Computed values

Formula & Symmetry & System & Theory & Remark & Result \\
\hline
rutile-phase TiO$_{2}$ containing 1 Sc in place of Ti and 1 F in place of O per 8 formula units & - & lowest arrangement found, stress-free, space group Imm2, the ideal rutile cell's axes a ≤ b & r2SCAN+rVV10 & not checked against measurements; undoped rutile TiO2 comes out much too soft; includes local shifts around the defects & average polar displacement of Ti along a 0.031 Å; average polar displacement of Ti along b 0.031 Å; average Ti polar off-centering along c 0.000 Å; ionic polarization P$_{ion}$ (nominal charges) 6.5 μC cm⁻² \\
2H-MoS$_{2}$ & No. 194 & F–H complex (F$_{\mathrm{S}}$–H$_{\mathrm{i}}$), 2H polytype, at the measured lattice, charge 0, Cs symmetry, local vibrational mode: the 2nd highest of 3 & r²SCAN & - & harmonic frequency shift on replacing the defect's hydrogen with deuterium -219.8 cm-1; H/D wavenumber ratio in the harmonic approximation on deuteration of the defect 1.366 \\
butanal adsorbed on Si(100)-(2×1), with one H on each dimer atom & - & coverage 0.85 per nm², intact & r2SCAN+rVV10 & at best metastable, as a reacted form is lower in r2SCAN+rVV10 & total Bader charge summed over the adsorbate atoms, net of nuclear charge -0.03 e; E$_{vac}$(after adsorption) − E$_{vac}$(before adsorption) -0.60 eV \\
reaction Ru(chd)(CO)3* → Ru(chd)(CO)2* + CO* on Ru(10-15) & - & chd: 1,3-cyclohexadiene & RPBE//rev-vdW-DF2 & this method puts whole depositions too far uphill & reaction energy E$_{rxn}$, non-interacting separate adsorbates -1.49 eV \\
bond-breaking step that turns adsorbed SiICH2CHCH2 into adsorbed SiCH2CHCH2 plus iodine adatom on Co/Si-terminated CoSi(100) & - & - & RPBE//rev-vdW-DF2 & not checked against measurements & reaction energy E$_{rxn}$, non-interacting separate adsorbates 0.20 eV \\
CH$_{2}$CCHC(CH$_{2}$)O* → CH$_{2}$C(O)CHCCH* + H* on Mo(110) & - & - & rev-vdW-DF2 & not checked against measurements & reaction energy E$_{rxn}$, non-interacting separate adsorbates -0.79 eV \\
C & No. 227 & under a constant hydrostatic tension of 2 GPa, in tension along [100], other stresses relaxed, stress and strain counted from the hydrostatic state & r²SCAN & - & ρv² of the slowest elastic wave at 30% elongation 18.7 GPa \\
YCoAl2 & Cmcm & r2SCAN structure, axes a < c < b & r2SCAN + Boltzmann transport with a constant mean free path & this method missed its lab check & normal Hall coefficient at 295 K (low field along a, negative for n-type conduction) -2.88 ×10⁻¹⁰ m³/C; ordinary Hall coefficient R$_{0}$ at 295 K in a weak field parallel to b (negative for electron-like carriers) 1.33 ×10⁻¹⁰ m³/C; low-field ordinary R$_{H}$ (295 K, H ∥ c) -1.81 ×10⁻¹⁰ m³/C; directional mean of the ordinary Hall coefficient for ω$_{cτ}$ ≪ 1 at 295 K (R$_{H}$ < 0 for electrons) -1.12 ×10⁻¹⁰ m³/C \\
α-cristobalite SiO2(101) with 4.9 NH2 per nm² & - & etch step (*O)3Si(NH2) + HF(g) + NH3(g) → (*O)2SiF(NH2) + *OH + NH3(g) (HF breaking the Si-O back bond, with NH3 as the proton's relay), 1.63 nm² cell & HSE06-D3(BJ)//r2SCAN+rVV10 with a ωB97M-V cluster correction & not checked against measurements; the surface is metastable, as it has a lower form & total binding energy of the two coadsorbed reactants relative to the free molecules and surface (negative if bound) -1.15 eV; reaction energy from separated reactants to separated products 0.12 eV; reaction energy from separated reactants to adsorbed products -0.23 eV \\
amorphous 1:1:2 indium-gallium-zinc oxide & - & O atom (bonded to 1 In, 1 Ga and 2 Zn; 3.61 Å from the defect) at interstitial H (charge -1; as a hydroxyl; nearest metals Zn at 2.6 Å, Zn at 2.6 Å, Ga at 2.6 Å, Ga at 2.6 Å and In at 2.9 Å) & r²SCAN & such values missed their lab check; a learned potential made the glass; metals trap two of the electrons, and in HSE06 such forms are almost never as stable as charge +1; includes a lasting rearrangement of the glass & ¹⁷O quadrupolar coupling constant C_Q 4.01 MHz; η (EFG) 0.48 \\
amorphous Si3N4 with 4.3 NH2 and 4.3 NH per nm² & - & Mo(CO)6 adsorbed on a full inhibitor layer of benzenethiol (bound by PhSH + NH2* → C6H5S* + NH3; 3.4 per nm²), 1.16 nm² cell & transition-state theory on optB88-vdW//r2SCAN+rVV10 & not checked against measurements; one patch of a glass that a learned potential made; the slab has a lower form; with estimated vibrations & activation energy of non-dissociative desorption at 250 °C (Arrhenius) 0.47 eV; log10 k$_{des}$ (k$_{des}$ in s⁻¹) for desorption of the intact molecule at 150 °C 10.8; log10 k$_{des}$ (k$_{des}$ in s⁻¹) for desorption of the intact molecule at 250 °C 11.9; log10 k$_{des}$ (k$_{des}$ in s⁻¹) for desorption of the intact molecule at 350 °C 12.6 \\
the reaction IrI3* → IrI2* + I* on Al/Ir-terminated IrAl(110) & - & - & r2SCAN+rVV10//rev-vdW-DF2 & the same calculation in rev-vdW-DF2 missed its lab check & forward activation barrier from the adsorbed reactant 0.08 eV \\
amorphous InGaZnO4 & - & Zn atom (with a share of the trapped electrons; neighbours O at 2.03, 2.04, 2.09 and 2.26 Å; nearest metal In at 2.64 Å; 1.91 Å from the defect) at an O vacancy (charge 0; the missing O was bonded to 1 In, 1 Ga and 2 Zn; nearest metals In at 1.7 Å, Zn at 1.9 Å, Zn at 2.1 Å, Ga at 2.6 Å and In at 3.3 Å) & r²SCAN & not checked against measurements; a learned potential made the glass; with the core hole its sign may differ & ΔE$_{B}$(Zn 1s, initial state) with respect to the pristine-film Zn average 0.47 eV; initial-state Zn 1s core-level binding energy shift relative to the same atom in the defect-free structure 0.67 eV \\
an isolated pair of neutral B and Hf atoms & - & lowest electronic state found, head-on collision, by centre-of-mass energy & scalar-relativistic r2SCAN & not checked against measurements & minimum internuclear distance at a collision energy of 1000 eV 0.4117 Å; minimum internuclear distance at a collision energy of 3000 eV 0.2685 Å \\
the reaction 7 NiSi2(s) + Ni(CH2CHCH2)2(g) → 8 NiSi(s) + 6 SiC(s) + 5 H2(g) & - & - & rev-vdW-DF2 & this method missed its lab check, putting depositions too far uphill & electronic contribution to the reaction energy -5.51 eV; free energy change of the reaction at 200 °C, 1 bar of each gas -8.08 eV; free energy change of the reaction at 300 °C, 1 bar of each gas -8.41 eV; free energy change of the reaction at 400 °C, 1 bar of each gas -8.75 eV \\
GaP & F-43m & Sb on Ga's site at the antiphase boundary on (110), after sliding sideways from the ideal structure, charge 0, relative to its site in the bulk & PBEsol on rescaled r2SCAN geometries (VASP) & not checked against measurements; the reference site may not be converged & segregation energy at a site with 3 phosphorus and 1 gallium neighbours, 0.9 Å from the fault centre -0.701 eV; site energy at 2.9 Å from the fault center with 4 P neighbors -0.446 eV \\